Calculated properties

## La2YScS6 in P21/c
DFT (r2SCAN) results
static dielectric constant: 20.5

## PtAgTeO₆ in No. 15
DFT (r2SCAN) results
rms displacement along one axis at 0 K (Ag): 0.038 Å
rms displacement along one axis at 0 K (Pt): 0.027 Å
rms displacement along one axis at 0 K (Te): 0.029 Å
rms displacement along one axis at 0 K (O): 0.055 Å